Computed values

TPSS predicts that the (100) surface of ScVSi2 (Pmn21) (7.2 Å film) has a calculated band gap of 0.0 eV.